gallium arsenide, biaxially strained by -0.75% in the (001) plane by Tersoff (force field) => energy relative to the unstrained cell 1.086 meV/atom, mean in-plane stress, positive in tension -1.039 GPa
CuAl2 (P-3m1), biaxially strained by -2% in the (0001) plane by DFT (LDA) (remark: without LO-TO splitting) => top optical phonon 352 cm⁻¹